{"compound": "bare C54-TiSi2(001)", "system": "dichlorobis(cyclopentadienyl)hafnium adsorbed, 1.57 nm² cell, gas at 10 Pa", "method": "transition-state theory on rev-vdW-DF2//r2SCAN+rVV10", "remark": "not checked against measurements; the adsorbed molecule has a nearly broken bond; the slab has a lower form", "log10 θeq of the intact molecule at 250 °C, neglecting reactions": 0.0}
{"compound": "gas-phase dissociation Rh(MeCp)(CO)2⁻ → Rh(MeCp)(CO)⁻ + CO", "method": "ωB97M-V//ωB97X-D3(BJ)", "remark": "not checked against measurements", "E_diss at 0 K [eV]": 1.16}
{"compound": "substrate-free Hf₀.₅Zr₀.₅O₂ film 2 cation layers thick, cut parallel to the (111) plane of the monoclinic P21/c crystal", "system": "alternating Hf and Zr planes, 4 O per surface per 49 Å² cell replaced by 2 F each", "method": "r2SCAN+rVV10", "remark": "not checked against measurements; it may have no barrier to the lower form; only metastable; the k-mesh can miss a band edge", "EA (bulk band edge, higher-vacuum-level surface) [eV]": 5.83, "χ (bulk CBM, lower-E_vac side) [eV]": 5.80}
{"compound": "amorphous InGaZnO4 (cooled at 3 K/ps)", "system": "O atom (bonded to 1 In, 1 Ga and 1 Zn; to 2 In, 1 Ga and 1 Zn without the defect; 2.91 Å from the defect) at an O vacancy holding two H (charge 0; as two H on metals; the missing O was bonded to 1 In, 1 Ga and 1 Zn; nearest metals Zn at 2.1 Å, In at 2.1 Å, Zn at 2.7 Å, Ga at 3.0 Å and Ga at 3.1 Å)", "method": "LAK on r2SCAN geometries", "remark": "such values missed their lab check; a learned potential made the glass", "electric quadrupole coupling constant C_Q of the O-17 nucleus [MHz]": 5.22}
{"compound": "gaseous TaF⁺", "system": "quartet, cation of: tantalum monofluoride", "method": "r2SCAN-D4//ωB97X-D3(BJ)", "remark": "the doublet is spin-contaminated, so the true gap may differ much", "doublet–quartet electronic energy gap (ED − EQ) [eV]": 0.31}
{"compound": "clean (100) surface of MgO", "system": "surface Mg atom (bonded to 5 O; 2.2 Å below the adsorbate-free surface's top heavy atom) beside intact adsorbed SiCl4, surface concentration Γ = 0.71 nm⁻²", "method": "PBEsol ΔSCF on r2SCAN+rVV10 geometries", "remark": "its lab check passed, but had no case like this; a bond of the surface opens", "magnesium 2p3/2 core-electron binding energy shift (ΔCEBE) from the same level in the substrate [eV]": 0.47}
{"compound": "Rh (fcc)/ZrSi₂ (C49) interface in the (111)/(001) orientation", "system": "stack order bottom → top, 17:4 coincidence-lattice match, strained by at most 2.2%, twist angle 11° between consecutive crystals' close-packed rows", "method": "RPBE", "remark": "the same calculation in r2SCAN missed its lab check; an idealized interface", "work of adhesion of ZrSi₂ on Rh [J/m2]": 3.19}
{"compound": "the reaction cyclo[C(CH2CH3)(O)CCCHCHCH]* → CH3CH2C(O)CCCHCHCH* on Mo(321)", "method": "optB88-vdW//rev-vdW-DF2", "remark": "not checked against measurements", "reaction energy with each species adsorbed separately [eV]": -0.21}
{"compound": "OH-terminated α-Al₂O₃(0001) with 15.3 bridging OH nm⁻²", "system": "band of the bend of OH bonded to two Al (the highest in wavenumber of 4 such; one mode per cell) at the reacting site after the step O-H* + O-HfCl3* → (O)2HfCl2* + HCl (earlier: HfCl4 binds at O-H and loses Cl as HCl), simulation cell of 1.4 nm²", "method": "r2SCAN+rVV10", "remark": "such values missed their lab check in r2SCAN+rVV10; the product may have lower forms", "ν̃_harm [cm⁻¹]": 1055, "ν̃_harm with H replaced by ²H [cm⁻¹]": 786}
{"compound": "gaseous Ti(NEt2)2", "system": "name: bis(diethylamido)titanium", "method": "ωB97M-V//ωB97X-D3(BJ)", "remark": "not checked against measurements", "vertical ionization potential [eV]": 5.64, "adiabatic ionisation potential (AIP) for forming the rearranged cation [eV]": 5.14, "adiabatic electron affinity Eea [eV]": 0.34, "anion VDE [eV]": 0.35}
{"compound": "reaction of the HF₂⁻ anion with TaO(OH)₂–OTaO(OH)₂ (model compound for Ta₂O₅) that cleaves the Ta–O linkage in water", "system": "3 additional explicit water molecules, 1 M etchant, pathway in which the metal first binds the incoming group", "method": "PBE0-D3(BJ)/SMD//B3LYP-D4", "remark": "this method missed its lab check; the change with temperature is unreliable; rough, as its top isn't a saddle; the metal has fewer neighbors than in many solids, so may react far more easily than its film; the metal may hold too few waters; ωB97M-V's barriers on metals are below measured ones; forms with a further bridge, which can be much lower, were left out", "log10 of the per-bond transition state theory rate in s⁻¹ at 80 °C in 1 M etchant": 2.7}
{"compound": "gallium arsenide (GaAs)", "system": "O substitutional on As, defect charge -1, O relaxes away from the ideal site", "method": "GGA-PBEsol", "remark": "from a small supercell, whose images affect the defect strongly; rough, as an atom is too loosely held to be harmonic", "O–Ga stretching force constant for the 2 nearest Ga atoms among the neighbors of O and of its initial site [eV/Å²]": 6.6, "stretching constant k(O–Ga) for the 3rd nearest Ga among atoms neighboring O or its starting site [eV/Å²]": 3.8, "longitudinal spring constant between oxygen and its 4th nearest gallium atom among the neighbors of its relaxed and initial positions [eV/Å²]": 0.2}
{"compound": "bare Si(100), with buckled dimers (p(2×2))", "system": "C atom (bonded to 2 O, and to Si of the surface) of intact adsorbed CO2, coverage 0.85 per nm²", "method": "r2SCAN+rVV10", "shortest C–O bond length [Å]": 1.19, "longest C-O bond distance [Å]": 1.38, "r(C_ads–Si_surf) [Å]": 1.99, "perpendicular height above the outermost heavy atom of the adsorbate-free substrate [Å]": 1.5}
{"compound": "HBr adsorption on GaN(0001) covered by NH₂ on 0.75 and NH₃ on 0.25 of the top Ga atoms", "system": "coverage 0.95 per nm², reacted: split into Br (unbound) and H (on N), 1 Br-H bond opened", "method": "r2SCAN+rVV10", "remark": "the slab has an unscreened polarization field", "QTAIM net charge on the adsorbate's original atoms [e]": -0.30, "VL shift upon adsorption [eV]": 1.63}
{"compound": "lone Sn atom on a substrate-free pristine 1H-WS₂ single layer", "method": "rev-vdW-DF2 on r2SCAN+rVV10 geometries", "remark": "not checked against measurements; assumes that the spin changes freely", "cross-layer diffusion barrier starting at the landing site [eV]": 7.25}
{"compound": "amorphous In-Zn-O with In:Zn = 1:1", "system": "O atom (bonded to 1 In and 3 Zn; 2.42 Å from the defect) at interstitial H (charge +1; as a hydroxyl; nearest metals Zn at 2.3 Å, Zn at 2.5 Å, In at 2.6 Å, Zn at 2.9 Å and In at 2.9 Å)", "method": "HSE06 on r2SCAN geometries", "remark": "such values missed their lab check; a learned potential made the glass", "electric quadrupole coupling constant C_Q of the O-17 nucleus [MHz]": 1.30}